Calculated properties

## orthorhombic sodium thiocyanate (#62)
G₀W₀@r²SCAN results
electrons' onset of fast impact ionisation by G0W0: 9.05 eV
calculated band gap by G0W0, as the ionisation rates use it: 7.09 eV
holes' onset of fast impact ionisation by G0W0: 14.0 eV
lifetime of electrons 15 eV above the conduction bottom by G0W0: 1.11 fs

## ScIn2Cl5 (C2/c)
G₀W₀@r²SCAN results
electrons' onset of fast impact ionisation by G0W0: 7.07 eV
calculated band gap by G0W0, as the ionisation rates use it: 4.23 eV
holes' onset of fast impact ionisation by G0W0: 15.0 eV
lifetime of electrons 15 eV above the conduction bottom by G0W0: 0.73 fs

## monoclinic Ca7Mo4O19 (#12)
G₀W₀@r²SCAN results
electrons' onset of fast impact ionisation by G0W0: 8.69 eV
calculated band gap by G0W0, as the ionisation rates use it: 3.87 eV
holes' onset of fast impact ionisation by G0W0: 4.8 eV
lifetime of electrons 15 eV above the conduction bottom by G0W0: 1.12 fs

## BaSrNBr (R-3m)
G₀W₀@r²SCAN results
electrons' onset of fast impact ionisation by G0W0: 5.34 eV
calculated band gap by G0W0, as the ionisation rates use it: 2.70 eV
holes' onset of fast impact ionisation by G0W0: 10.6 eV
lifetime of electrons 15 eV above the conduction bottom by G0W0: 0.63 fs

## monoclinic niobium dioxide (#14)
G₀W₀@r²SCAN results
electrons' onset of fast impact ionisation by G0W0: 2.02 eV
calculated band gap by G0W0, as the ionisation rates use it: 0.87 eV
holes' onset of fast impact ionisation by G0W0: 5.0 eV
lifetime of electrons 15 eV above the conduction bottom by G0W0: 0.78 fs
measured: NbO2 (I41/a): band gap = 0.88 eV

## triclinic Mo2RuSe4 (#2)
G₀W₀@r²SCAN results
electrons' onset of fast impact ionisation by G0W0: 3.2 eV
calculated band gap by G0W0, as the ionisation rates use it: 0.98 eV
holes' onset of fast impact ionisation by G0W0: 3.3 eV
lifetime of electrons 15 eV above the conduction bottom by G0W0: 0.56 fs
measured: Mo2RuSe4 (Chevrel phase, R-3): band gap = 1.3 eV

## rhombohedral I2SiY2 (#166)
G₀W₀@r²SCAN results
electrons' onset of fast impact ionisation by G0W0: 3.58 eV
calculated band gap by G0W0, as the ionisation rates use it: 0.66 eV
holes' onset of fast impact ionisation by G0W0: 3.8 eV
lifetime of electrons 15 eV above the conduction bottom by G0W0: 0.46 fs